Relaxed structures from a DFT study of SiCl4 adsorbed on Si-terminated tetragonal WSi2(112) precovered with 4.0 N(CH3)2 per nm²

They can include metastable forms and reference structures, such as a clean host or a free molecule. Learned potentials proposed many of the starting structures, and made any amorphous part.

A slab (C10Cl4H30N5Si61W24), relaxed in rev-vdW-DF2 with the first 48 atoms held:
134
Lattice="12.8777 0 0 -3.2607 9.6582 0 0 0 30" pbc="T T F"
Si 3.079 3.092 6
Si 9.518 3.092 6
Si -0.154 6.311 6
Si 6.285 6.311 6
Si 3.051 9.531 6
Si 9.49 9.531 6
Si 5.51 2.3 6.67
Si 11.949 2.3 6.67
Si 2.276 5.519 6.67
Si 8.715 5.519 6.67
Si -0.957 8.739 6.67
Si 5.482 8.739 6.67
W 1.479 1.485 7.321
W 7.918 1.485 7.321
W 4.685 4.705 7.321
W 11.124 4.705 7.321
W 1.451 7.924 7.321
W 7.89 7.924 7.321
Si 3.887 0.671 7.973
Si 10.326 0.671 7.973
Si 0.654 3.89 7.973
Si 7.093 3.89 7.973
Si 3.86 7.109 7.973
Si 10.299 7.109 7.973
Si 3.085 3.098 8.643
Si 9.524 3.098 8.643
Si -0.148 6.317 8.643
Si 6.29 6.317 8.643
Si 3.057 9.537 8.643
Si 9.496 9.537 8.643
W 5.493 2.283 9.294
W 11.932 2.283 9.294
W 2.26 5.503 9.294
W 8.699 5.503 9.294
W -0.973 8.722 9.294
W 5.465 8.722 9.294
Si 1.462 1.468 9.946
Si 7.901 1.468 9.946
Si 4.668 4.688 9.946
Si 11.107 4.688 9.946
Si 1.435 7.907 9.946
Si 7.874 7.907 9.946
Si 3.893 0.676 10.616
Si 10.332 0.676 10.616
Si 0.66 3.896 10.616
Si 7.099 3.896 10.616
Si 3.866 7.115 10.616
Si 10.304 7.115 10.616
W 3.05 9.536 11.248
W 3.085 3.094 11.255
W 9.516 3.1 11.273
W -0.149 6.316 11.261
W 6.288 6.31 11.256
W 9.496 9.536 11.264
Si 5.514 2.302 11.867
Si 11.943 2.304 11.889
Si 2.284 5.51 11.881
Si 8.707 5.529 11.885
Si -0.965 8.74 11.877
Si 5.491 8.741 11.877
Si 1.46 1.459 12.77
Si 7.893 1.462 12.783
Si 4.646 4.687 12.783
Si 11.11 4.679 12.787
Si 1.428 7.902 12.755
Si 7.857 7.888 12.827
W 10.335 0.685 13.149
W 0.678 3.907 13.144
W 3.883 7.144 13.141
W 3.908 0.688 13.162
W 7.115 3.919 13.171
W 10.332 7.134 13.162
Si 3.01 9.496 13.841
Si 3.014 3.065 13.873
Si 9.523 3.053 13.879
Si -0.169 6.256 13.863
Si 6.237 6.282 13.867
Si 9.455 9.489 13.862
Si 5.515 2.361 14.327
Si -0.737 2.222 14.529
Si 8.861 5.519 14.512
Si 2.282 5.681 14.491
Si -0.819 8.704 14.507
Si 5.457 8.873 14.515
N 2.417 5.465 16.225
H 4.525 5.617 16.183
N -0.717 8.643 16.241
N 5.29 8.995 16.239
H 3.725 0.721 16.338
N 12.104 2.228 16.282
N 8.632 5.593 16.25
H 8.817 7.699 16.262
H 10.194 0.636 16.386
H 11.003 4.031 16.384
H 3.544 7.814 16.392
H 0.47 0.537 16.504
H 8.173 3.55 16.518
H 0.381 5.056 16.544
H -1.809 6.851 16.468
H 3.902 4.027 16.712
C 3.728 5.124 16.758
C 8.327 6.895 16.832
H 7.233 7.09 16.818
H 1.472 3.703 16.948
H 6.847 4.666 16.94
C 9.421 0.187 17.026
C 11.345 3.211 17.033
C 7.949 4.53 16.964
C 1.36 4.808 16.971
C 4.22 8.406 17.024
C 0.114 9.568 16.99
C -0.083 1.265 17.117
C -1.251 7.58 17.072
H 0.999 9.052 17.415
H 8.843 1.004 17.505
H 10.45 2.76 17.506
H 3.627 9.195 17.523
H -0.431 7.051 17.596
H 2.805 0.353 17.83
H 12.094 0.709 17.771
H 0.652 1.77 17.777
H -0.92 3.649 17.843
H 3.808 5.434 17.816
H 4.629 7.747 17.815
H -1.93 7.988 17.845
H 6.652 9.271 17.835
H 8.672 6.941 17.881
Cl 5.808 2.154 18.014
H 8.266 4.515 18.024
H 1.38 5.136 18.027
Si 5.056 2.106 19.904
Cl 3.123 2.753 19.884
Cl 5.128 0.199 20.615
Cl 6.164 3.329 21.099

A slab (C10Cl4H30N5Si61W24), relaxed in rev-vdW-DF2 with the first 48 atoms held:
134
Lattice="12.8777 0 0 -3.2607 9.6582 0 0 0 30" pbc="T T F"
Si 3.079 3.092 6
Si 9.518 3.092 6
Si -0.154 6.311 6
Si 6.285 6.311 6
Si 3.051 9.531 6
Si 9.49 9.531 6
Si 5.51 2.3 6.67
Si 11.949 2.3 6.67
Si 2.276 5.519 6.67
Si 8.715 5.519 6.67
Si -0.957 8.739 6.67
Si 5.482 8.739 6.67
W 1.479 1.485 7.321
W 7.918 1.485 7.321
W 4.685 4.705 7.321
W 11.124 4.705 7.321
W 1.451 7.924 7.321
W 7.89 7.924 7.321
Si 3.887 0.671 7.973
Si 10.326 0.671 7.973
Si 0.654 3.89 7.973
Si 7.093 3.89 7.973
Si 3.86 7.109 7.973
Si 10.299 7.109 7.973
Si 3.085 3.098 8.643
Si 9.524 3.098 8.643
Si -0.148 6.317 8.643
Si 6.29 6.317 8.643
Si 3.057 9.537 8.643
Si 9.496 9.537 8.643
W 5.493 2.283 9.294
W 11.932 2.283 9.294
W 2.26 5.503 9.294
W 8.699 5.503 9.294
W -0.973 8.722 9.294
W 5.465 8.722 9.294
Si 1.462 1.468 9.946
Si 7.901 1.468 9.946
Si 4.668 4.688 9.946
Si 11.107 4.688 9.946
Si 1.435 7.907 9.946
Si 7.874 7.907 9.946
Si 3.893 0.676 10.616
Si 10.332 0.676 10.616
Si 0.66 3.896 10.616
Si 7.099 3.896 10.616
Si 3.866 7.115 10.616
Si 10.304 7.115 10.616
W 3.05 9.536 11.248
W 3.085 3.094 11.255
W 9.516 3.1 11.273
W -0.149 6.316 11.261
W 6.288 6.31 11.256
W 9.496 9.536 11.264
Si 5.514 2.302 11.867
Si 11.943 2.304 11.889
Si 2.284 5.51 11.882
Si 8.707 5.529 11.885
Si -0.965 8.74 11.877
Si 5.491 8.741 11.877
Si 1.46 1.459 12.77
Si 7.893 1.462 12.783
Si 4.646 4.687 12.783
Si 11.11 4.679 12.787
Si 1.428 7.902 12.755
Si 7.857 7.888 12.827
W 10.335 0.685 13.149
W 0.678 3.907 13.143
W 3.883 7.144 13.141
W 3.908 0.688 13.162
W 7.114 3.919 13.171
W 10.332 7.135 13.162
Si 3.011 9.496 13.842
Si 3.014 3.066 13.874
Si 9.523 3.053 13.879
Si -0.169 6.256 13.863
Si 6.236 6.282 13.867
Si 9.455 9.489 13.862
Si 5.514 2.363 14.327
Si -0.737 2.222 14.529
Si 8.86 5.519 14.512
Si 2.28 5.682 14.491
Si -0.82 8.705 14.507
Si 5.458 8.873 14.515
N 2.414 5.467 16.226
H 4.524 5.602 16.181
N -0.718 8.643 16.241
N 5.292 8.993 16.239
H 3.738 0.711 16.337
N 12.105 2.229 16.282
N 8.631 5.594 16.25
H 8.806 7.701 16.261
H 10.193 0.638 16.386
H 11.002 4.032 16.384
H 3.551 7.806 16.393
H 0.475 0.541 16.503
H 8.178 3.549 16.519
H 0.375 5.076 16.548
H -1.822 6.859 16.468
H 3.888 4.018 16.715
C 3.723 5.116 16.759
C 8.318 6.895 16.83
H 7.224 7.085 16.814
H 6.848 4.661 16.938
C 9.423 0.186 17.026
C 11.346 3.211 17.033
H 1.455 3.716 16.953
C 7.95 4.528 16.964
C 1.353 4.821 16.974
C 4.228 8.397 17.025
C 0.117 9.563 16.991
C -0.08 1.267 17.117
C -1.264 7.587 17.073
H 0.997 9.041 17.419
H 8.844 0.999 17.509
H 10.451 2.759 17.506
H 3.634 9.181 17.53
H -0.452 7.056 17.606
H 2.81 0.356 17.827
H 12.097 0.708 17.769
H 0.653 1.773 17.778
H -0.92 3.65 17.843
H 3.807 5.428 17.816
H 4.642 7.735 17.811
H -1.947 8.002 17.839
H 6.658 9.268 17.833
H 8.661 6.943 17.88
Cl 5.822 2.144 17.996
H 8.266 4.515 18.024
H 1.376 5.151 18.03
Si 5.085 2.091 19.892
Cl 3.154 2.743 19.89
Cl 5.157 0.181 20.596
Cl 6.206 3.306 21.083

A slab (C10Cl4H30N5Si61W24), relaxed in rev-vdW-DF2 with the first 48 atoms held:
134
Lattice="12.8777 0 0 -3.2607 9.6582 0 0 0 30" pbc="T T F"
Si 3.079 3.092 6
Si 9.518 3.092 6
Si -0.154 6.311 6
Si 6.285 6.311 6
Si 3.051 9.531 6
Si 9.49 9.531 6
Si 5.51 2.3 6.67
Si 11.949 2.3 6.67
Si 2.276 5.519 6.67
Si 8.715 5.519 6.67
Si -0.957 8.739 6.67
Si 5.482 8.739 6.67
W 1.479 1.485 7.321
W 7.918 1.485 7.321
W 4.685 4.705 7.321
W 11.124 4.705 7.321
W 1.451 7.924 7.321
W 7.89 7.924 7.321
Si 3.887 0.671 7.973
Si 10.326 0.671 7.973
Si 0.654 3.89 7.973
Si 7.093 3.89 7.973
Si 3.86 7.109 7.973
Si 10.299 7.109 7.973
Si 3.085 3.098 8.643
Si 9.524 3.098 8.643
Si -0.148 6.317 8.643
Si 6.29 6.317 8.643
Si 3.057 9.537 8.643
Si 9.496 9.537 8.643
W 5.493 2.283 9.294
W 11.932 2.283 9.294
W 2.26 5.503 9.294
W 8.699 5.503 9.294
W -0.973 8.722 9.294
W 5.465 8.722 9.294
Si 1.462 1.468 9.946
Si 7.901 1.468 9.946
Si 4.668 4.688 9.946
Si 11.107 4.688 9.946
Si 1.435 7.907 9.946
Si 7.874 7.907 9.946
Si 3.893 0.676 10.616
Si 10.332 0.676 10.616
Si 0.66 3.896 10.616
Si 7.099 3.896 10.616
Si 3.866 7.115 10.616
Si 10.304 7.115 10.616
W 3.081 3.098 11.258
W 9.521 3.092 11.258
W -0.147 6.313 11.264
W 6.286 6.314 11.257
W 3.062 9.533 11.251
W 9.489 9.542 11.268
Si 5.497 2.31 11.891
Si 11.94 2.309 11.892
Si 2.278 5.515 11.882
Si 8.719 5.525 11.879
Si -0.96 8.744 11.887
Si 5.486 8.737 11.871
Si 7.908 1.468 12.736
Si 1.471 1.461 12.772
Si 4.66 4.663 12.806
Si 11.1 4.665 12.81
Si 1.429 7.89 12.766
Si 7.876 7.89 12.776
W 3.911 0.682 13.13
W 7.123 3.916 13.147
W 10.316 7.127 13.146
W 10.345 0.696 13.168
W 0.683 3.916 13.165
W 3.883 7.132 13.169
Si 3.02 9.476 13.834
Si 3.072 2.999 13.882
Si 9.493 3.044 13.874
Si 6.271 6.235 13.864
Si -0.184 6.258 13.865
Si 9.502 9.48 13.87
Si 5.619 8.677 14.333
Si 5.836 2.15 14.504
Si -0.706 2.221 14.519
Si 2.417 5.474 14.516
Si 8.851 5.519 14.503
Si -0.691 8.631 14.516
H 1.886 1.052 16.233
N 8.718 5.611 16.229
N 5.781 2.056 16.256
N 11.921 2.239 16.256
H -1.04 4.351 16.285
N 2.467 5.472 16.256
H 3.777 7.112 16.331
H 9.943 7.317 16.345
N -0.708 8.706 16.263
H 4.991 4.004 16.391
H 11.715 0.15 16.509
H 1.261 3.76 16.497
H 7.52 3.888 16.457
H -0.055 6.735 16.596
H 4.895 0.139 16.661
H 6.684 0.186 16.657
C 5.779 0.757 16.922
H 10.238 1.086 16.864
C 11.345 1.093 16.939
C 4.961 3.047 16.935
H 10.353 3.544 16.851
C 11.46 3.487 16.852
C 2.094 0.243 16.95
H 3.9 2.73 16.993
C 7.83 4.781 17.017
C 3.271 6.414 17.012
C 9.269 6.723 16.979
C 1.75 4.537 17.102
C -0.288 7.651 17.16
H 6.92 5.339 17.32
H 8.468 7.39 17.357
H 1.163 0.04 17.516
H 4.039 5.888 17.613
H 2.85 0.607 17.672
H 0.979 5.051 17.706
H 2.648 7.001 17.715
H 0.622 7.943 17.72
H 2.442 4.045 17.811
H -1.071 3.567 17.9
H 8.339 4.452 17.945
H 9.832 6.353 17.857
H -1.071 7.415 17.905
H 5.786 0.908 18.014
H 11.618 1.116 18.011
H 5.327 3.217 17.965
Cl 5.84 8.356 18.255
Cl 8.414 1.773 19.343
Si 5.255 9.465 19.86
Cl 3.421 8.827 20.48
Cl 6.604 9.229 21.367

A slab (C10Cl4H30N5Si61W24), relaxed in rev-vdW-DF2 with the first 48 atoms held:
134
Lattice="12.8777 0 0 -3.2607 9.6582 0 0 0 30" pbc="T T F"
Si 3.079 3.092 6
Si 9.518 3.092 6
Si -0.154 6.311 6
Si 6.285 6.311 6
Si 3.051 9.531 6
Si 9.49 9.531 6
Si 5.51 2.3 6.67
Si 11.949 2.3 6.67
Si 2.276 5.519 6.67
Si 8.715 5.519 6.67
Si -0.957 8.739 6.67
Si 5.482 8.739 6.67
W 1.479 1.485 7.321
W 7.918 1.485 7.321
W 4.685 4.705 7.321
W 11.124 4.705 7.321
W 1.451 7.924 7.321
W 7.89 7.924 7.321
Si 3.887 0.671 7.973
Si 10.326 0.671 7.973
Si 0.654 3.89 7.973
Si 7.093 3.89 7.973
Si 3.86 7.109 7.973
Si 10.299 7.109 7.973
Si 3.085 3.098 8.643
Si 9.524 3.098 8.643
Si -0.148 6.317 8.643
Si 6.29 6.317 8.643
Si 3.057 9.537 8.643
Si 9.496 9.537 8.643
W 5.493 2.283 9.294
W 11.932 2.283 9.294
W 2.26 5.503 9.294
W 8.699 5.503 9.294
W -0.973 8.722 9.294
W 5.465 8.722 9.294
Si 1.462 1.468 9.946
Si 7.901 1.468 9.946
Si 4.668 4.688 9.946
Si 11.107 4.688 9.946
Si 1.435 7.907 9.946
Si 7.874 7.907 9.946
Si 3.893 0.676 10.616
Si 10.332 0.676 10.616
Si 0.66 3.896 10.616
Si 7.099 3.896 10.616
Si 3.866 7.115 10.616
Si 10.304 7.115 10.616
W 3.081 3.098 11.258
W 9.521 3.091 11.258
W -0.147 6.313 11.264
W 6.286 6.314 11.257
W 3.063 9.533 11.251
W 9.489 9.542 11.268
Si 5.498 2.31 11.891
Si 11.94 2.309 11.891
Si 2.278 5.515 11.882
Si 8.72 5.524 11.879
Si -0.96 8.744 11.887
Si 5.486 8.737 11.871
Si 7.908 1.468 12.735
Si 1.471 1.461 12.772
Si 4.66 4.663 12.806
Si 11.099 4.664 12.812
Si 1.429 7.889 12.766
Si 7.876 7.889 12.775
W 3.911 0.682 13.13
W 7.124 3.916 13.147
W 10.316 7.126 13.146
W 10.345 0.695 13.168
W 0.684 3.915 13.164
W 3.883 7.131 13.17
Si 3.019 9.476 13.834
Si 3.072 2.999 13.881
Si 9.492 3.044 13.874
Si 6.272 6.236 13.864
Si -0.184 6.257 13.866
Si 9.502 9.479 13.87
Si 5.619 8.677 14.332
Si 5.837 2.15 14.503
Si -0.705 2.22 14.517
Si 2.418 5.472 14.516
Si 8.846 5.522 14.504
Si -0.69 8.631 14.516
H 1.868 1.049 16.23
N 8.72 5.605 16.231
N 5.784 2.059 16.256
N 11.925 2.237 16.255
H -1.037 4.349 16.285
N 2.468 5.468 16.256
H 3.778 7.107 16.333
N -0.702 8.711 16.263
H 7.504 3.895 16.449
H 4.994 4.007 16.389
H 9.982 7.283 16.353
H 11.72 0.148 16.508
H 1.261 3.755 16.495
H -0.02 6.751 16.601
H 4.899 0.145 16.671
H 6.687 0.189 16.654
H 10.355 3.541 16.847
C 2.089 0.245 16.949
C 5.785 0.762 16.924
H 10.242 1.083 16.859
C 11.349 1.091 16.936
C 4.964 3.051 16.934
C 11.462 3.484 16.851
H 3.904 2.734 16.993
C 7.84 4.77 17.022
C 3.272 6.408 17.013
C 9.322 6.681 16.994
C 1.75 4.532 17.1
C -0.264 7.665 17.163
H 6.946 5.333 17.361
H 8.55 7.35 17.425
H 1.164 0.033 17.521
H 4.04 5.881 17.612
H 2.846 0.621 17.664
H 0.977 5.046 17.704
H 2.65 6.994 17.717
H 0.644 7.972 17.718
H 2.44 4.04 17.81
H 9.913 6.272 17.836
H -1.072 3.564 17.899
H 8.366 4.411 17.928
H -1.041 7.421 17.912
H 5.801 0.915 18.016
H 11.618 1.115 18.01
H 5.332 3.222 17.963
Cl 5.879 8.327 18.203
Cl 8.451 1.72 19.352
Si 5.297 9.403 19.83
Cl 3.465 8.751 20.444
Cl 6.652 9.14 21.328

A slab (C10Cl4H30N5Si61W24), relaxed in rev-vdW-DF2 with the first 48 atoms held:
134
Lattice="12.8777 0 0 -3.2607 9.6582 0 0 0 30" pbc="T T F"
Si 3.079 3.092 6
Si 9.518 3.092 6
Si -0.154 6.311 6
Si 6.285 6.311 6
Si 3.051 9.531 6
Si 9.49 9.531 6
Si 5.51 2.3 6.67
Si 11.949 2.3 6.67
Si 2.276 5.519 6.67
Si 8.715 5.519 6.67
Si -0.957 8.739 6.67
Si 5.482 8.739 6.67
W 1.479 1.485 7.321
W 7.918 1.485 7.321
W 4.685 4.705 7.321
W 11.124 4.705 7.321
W 1.451 7.924 7.321
W 7.89 7.924 7.321
Si 3.887 0.671 7.973
Si 10.326 0.671 7.973
Si 0.654 3.89 7.973
Si 7.093 3.89 7.973
Si 3.86 7.109 7.973
Si 10.299 7.109 7.973
Si 3.085 3.098 8.643
Si 9.524 3.098 8.643
Si -0.148 6.317 8.643
Si 6.29 6.317 8.643
Si 3.057 9.537 8.643
Si 9.496 9.537 8.643
W 5.493 2.283 9.294
W 11.932 2.283 9.294
W 2.26 5.503 9.294
W 8.699 5.503 9.294
W -0.973 8.722 9.294
W 5.465 8.722 9.294
Si 1.462 1.468 9.946
Si 7.901 1.468 9.946
Si 4.668 4.688 9.946
Si 11.107 4.688 9.946
Si 1.435 7.907 9.946
Si 7.874 7.907 9.946
Si 3.893 0.676 10.616
Si 10.332 0.676 10.616
Si 0.66 3.896 10.616
Si 7.099 3.896 10.616
Si 3.866 7.115 10.616
Si 10.304 7.115 10.616
W 3.05 9.536 11.245
W 3.085 3.095 11.254
W 9.517 3.1 11.272
W -0.149 6.316 11.261
W 6.289 6.31 11.256
W 9.496 9.536 11.265
Si 5.514 2.302 11.868
Si 11.943 2.305 11.891
Si 2.283 5.512 11.879
Si 8.708 5.529 11.887
Si -0.966 8.739 11.88
Si 5.492 8.741 11.876
Si 1.461 1.459 12.768
Si 7.895 1.463 12.779
Si 4.648 4.687 12.779
Si 11.111 4.679 12.791
Si 1.427 7.898 12.76
Si 7.858 7.889 12.827
W 10.336 0.683 13.148
W 0.682 3.91 13.147
W 3.882 7.144 13.138
W 3.908 0.69 13.161
W 7.114 3.918 13.17
W 10.33 7.133 13.166
Si 3.008 9.498 13.831
Si 9.524 3.049 13.878
Si 3.019 3.063 13.87
Si -0.163 6.255 13.864
Si 6.237 6.284 13.866
Si 9.458 9.484 13.865
Si 5.514 2.365 14.334
Si -0.716 2.208 14.528
Si 8.859 5.506 14.519
Si 2.322 5.648 14.496
Si -0.791 8.69 14.513
Si 5.435 8.881 14.507
N 2.47 5.447 16.229
H 4.537 5.886 16.231
N -0.687 8.63 16.249
N 5.247 9.029 16.23
N 12.122 2.218 16.28
N 8.629 5.556 16.256
H 8.882 7.652 16.302
H 10.223 0.576 16.359
H 3.669 0.766 16.376
H 11.06 4.045 16.371
H -1.7 6.789 16.448
H 3.397 8.014 16.385
H 0.466 0.512 16.516
H 8.156 3.513 16.505
H 0.492 4.808 16.516
H 4.127 4.238 16.791
C 3.801 5.301 16.801
C 8.383 6.854 16.872
H 7.296 7.085 16.898
C 9.405 0.21 16.997
C 11.365 3.21 17.021
H 1.72 3.598 16.97
C 7.96 4.486 16.978
H 6.859 4.631 17.003
C 1.483 4.684 16.969
C 4.068 8.645 16.985
C 0.086 9.592 17.018
C -0.11 1.23 17.121
C -1.146 7.515 17.059
H 3.505 9.545 17.307
H 8.867 1.088 17.411
H 10.446 2.776 17.462
H -0.288 6.998 17.531
H 0.987 9.118 17.455
H 12.038 0.662 17.731
H 0.596 1.717 17.826
H 2.744 0.344 17.851
H -0.913 3.623 17.854
H 3.81 5.649 17.851
H 8.761 6.868 17.91
H -1.814 7.866 17.869
H 4.349 8.085 17.897
H 6.574 9.313 17.852
H 8.324 4.45 18.022
H 1.442 5.028 18.019
Cl 6.669 7.6 20.348
Cl 9.747 8.857 20.389
Cl 10.386 1.236 20.546
Si 7.852 9.077 21.105
Cl 7.875 8.95 23.136
